As₃Te₂ (space group R3̄m) by vdW-DF3-opt2 => density 6.29 g/cm3, energy relative to the most stable decomposition products 50 meV/atom, density of states at the Fermi energy 0.53 per eV per atom
β-brass (CuZn) by phonons alone in PBEsol, at 300 K => electronic mean free path ℓ at T = 300 K 17.0 nm
K2NiF4-type Ba2RuO4 (space group I4/mmm) by r²SCAN (remark: the magnetic order is undecided) => net magnetization 0.29 μB/atom
AgMgAuGeTe₄ (space group I4̄) by r²SCAN => net magnetization 0.00 μB/atom
SrAlGeO₃(BO₃) (space group R3̄) by HSE06 => phonon thermal conductivity along a at 300 K from the BTE with HSE06 force constants 11.47 W/m·K, lattice thermal conductivity along the b axis at 300 K from the Boltzmann transport equation with HSE06 11.47 W/m·K, c-axis lattice thermal conductivity at 300 K from the Boltzmann transport equation with HSE06 3.60 W/m·K, phonon mean free path at 50% cumulative lattice thermal conductivity at 300 K (BTE, HSE06) 30.5 nm, κ_L,avg (300 K, isotopically pure, BTE, HSE06) 8.96 W/m·K, four-phonon scattering fraction for heat-carrying phonons at 300 K (BTE, HSE06) 5.4 %
Ga₄SnSb₂Te (space group I4̄2m) by perturbation theory (r²SCAN) => optical dielectric constant (AMSET input) 15.6
Be2Al2CSe3 (space group P-4m2) by r²SCAN => heat of formation -0.71 eV atom⁻¹
PrNi₁₂B₆ (praseodymium nickel boride) (space group Cmc2₁) by r²SCAN => photon-energy span of the hyperbolic band 0.00 eV, C* 7, color coordinate L* 79, a* value 0.00, b* component in CIE L*a*b* color space 7, lowest of the three principal plasma energies 1.53 eV
Pb₂CdMn₂Se₃Br₄ (space group C2/m) by r²SCAN+U+rVV10 => incompressibility 41 GPa
Ba₂MgTaO₆ (barium magnesium tantalum oxide) (space group Fm3̄m) by r²SCAN => atomic volume 13.8 A^3/atom
PdGeSe (space group Pca2₁) by r²SCAN => elastic shear modulus 56 GPa, modulus of elasticity in tension 143 GPa
Cs2Ag2Cu2TaVTe8 (space group P1) by DD-r²SCANH with spin-orbit coupling => calculated band gap 1.57 eV